First-principles data

1. monoclinic Au3CuRb4O8 (Cm), at p = 0.5 GPa: r²SCAN (remark: doubtful) orientationally averaged effective hole mass (harmonic average) 2.266 m₀
2. cubic C4H12Br4FeAs (F-43m), +4.5% shear, axes [001] and [110]: r2SCAN+D3(BJ) orientationally averaged effective hole mass (harmonic average) 1.135 m₀, maximum local spin moment 3.858 μB, E(ε) − E(0) 0.456 meV atom⁻¹, stress in shear 0.214 GPa
3. tetragonal Rb2SiH5F (I4mm): PBEsol orientationally averaged effective hole mass (harmonic average) 1.371 m₀
4. cubic Ta3Sr4NaO12 (Im-3m): r2SCAN+rVV10 (remark: doubtful) orientationally averaged effective hole mass (harmonic average) 2.736 m₀
5. triclinic C4H16B5NO11 (P1), +1.5% isotropic strain within the (001) plane: rVV10 (remark: doubtful: the cell isn't fully relaxed) orientationally averaged effective hole mass (harmonic average) 8.674 m₀, E(ε) − E(0) 0.498 meV atom⁻¹, average in-plane stress (tensile positive) 0.538 GPa
6. cubic PbHfO3 (Pm-3m): r2SCAN+rVV10 orientationally averaged effective hole mass (harmonic average) 0.492 m₀
7. tetragonal Li5PO (P4/mmm): r²SCAN orientationally averaged effective hole mass (harmonic average) 0.393 m₀
8. hexagonal PdBaO3 (P63/mmc): vdW-DF3-opt2 (remark: doubtful) orientationally averaged effective hole mass (harmonic average) 2.603 m₀
9. Pd2GeS6 (C2/m): TM orientationally averaged effective hole mass (harmonic average) 1.131 m₀, median optical excitation energy 2.476 eV
10. ScHI2 (R3m), +4.5% shear strain between [1-100] and [0001]: M11-L orientationally averaged effective hole mass (harmonic average) 1.105 m₀
11. Sr2HfTiO6 (I4/m), +3% shear strain between [001] and [110]: r²SCAN (remark: doubtful) orientationally averaged effective hole mass (harmonic average) 1.742 m₀
12. rhombohedral HfLu2SrO6 (R-3), +1% isotropic strain within the (0001) plane: r²SCAN (remark: doubtful) orientationally averaged effective hole mass (harmonic average) 3.358 m₀
13. monoclinic ordered Ba0.5Sr0.5O2 (C2/m), at p = 12 GPa: TASK orientationally averaged effective hole mass (harmonic average) 2.571 m₀
14. triclinic C6H2B2Cl2O4 (P-1): TASK (remark: doubtful) orientationally averaged effective hole mass (harmonic average) 2.304 m₀
15. monoclinic C4O2Se4 (P21/c), keeping the C4O2S4 lattice: rVV10 orientationally averaged effective hole mass (harmonic average) 1.827 m₀
16. triclinic C7H6N4Te3 (P-1): r2SCAN+D4 orientationally averaged effective hole mass (harmonic average) 1.559 m₀
17. orthorhombic Li3ClI2 (Imm2): PBEsol orientationally averaged effective hole mass (harmonic average) 1.069 m₀, arithmetic mean of the Voigt and Reuss shear moduli 5.62 GPa, VRH Young's modulus 15.33 GPa, Poisson's ratio (Voigt–Reuss–Hill average) 0.364, longitudinal sound velocity vl (polycrystalline) 2.916 km/s
18. rhombohedral TiAl2BaO6 (R3), R3 configuration, 67% heteroatomic pairs: PBEsol (remark: doubtful) orientationally averaged effective hole mass (harmonic average) 2.088 m₀
19. FrRb2TaTe4 (I-42m): PBEsol orientationally averaged effective hole mass (harmonic average) 0.804 m₀
20. monoclinic C5FeO5 (C2/c), at p = 2 GPa: r2SCAN+D3(BJ) (remark: doubtful) orientationally averaged effective hole mass (harmonic average) 5.460 m₀
21. wurtzite GaAs (P63mc): TASK orientationally averaged effective hole mass (harmonic average) 0.184 m₀ [lab value: GaAs (zincblende, F-43m): hole mass = 0.48 m_e (298 K)]
22. C2H6Hg (P21/c), at 0.5 GPa: rVV10 (remark: doubtful) orientationally averaged effective hole mass (harmonic average) 2.068 m₀
23. monoclinic C8H18N2O4 (C2/m), at p = 1 GPa: GLLB-SC (remark: doubtful) orientationally averaged effective hole mass (harmonic average) 3.875 m₀
24. beta-PbO, under uniaxial strain of -0.8% in the [001] direction: GLLB-SC orientationally averaged effective hole mass (harmonic average) 4.027 m₀
25. tetragonal TaYN2O (P4mm): BEEF-vdW (remark: doubtful) orientationally averaged effective hole mass (harmonic average) 0.695 m₀
26. tetragonal CdSiN2 (I-42d): GLLB-SC orientationally averaged effective hole mass (harmonic average) 1.138 m₀
27. tetragonal AuLa2LiO2S2 (P-4m2): PBEsol orientationally averaged effective hole mass (harmonic average) 0.580 m₀, arithmetic mean of the Voigt and Reuss shear moduli 37.08 GPa, VRH Young's modulus 96.75 GPa, C11 161.5 GPa, C12 50.79 GPa
28. tetragonal AsH4Br (P4/nmm), keeping the PH4Br lattice: rev-vdW-DF2 (remark: doubtful) orientationally averaged effective hole mass (harmonic average) 1.036 m₀
29. rhombohedral Al6Si5 (R-3c), uniaxially strained by +2% along [0001], zero transverse strain: PBEsol orientationally averaged effective hole mass (harmonic average) 0.332 m₀, E(ε) − E(0) 3.810 meV atom⁻¹, applied uniaxial stress (σ > 0 for tension) 3.241 GPa
30. TiPdPb (F-43m): TASK orientationally averaged effective hole mass (harmonic average) 0.614 m₀
31. triclinic Tl2ScYSe4 (P-1), P-1 configuration: r²SCAN orientationally averaged effective hole mass (harmonic average) 0.268 m₀, total-energy difference E − E(ordered P2/m) -2.769 meV atom⁻¹
32. PbAg2GeO4 (I222), at 12 GPa: r²SCAN orientationally averaged effective hole mass (harmonic average) 0.841 m₀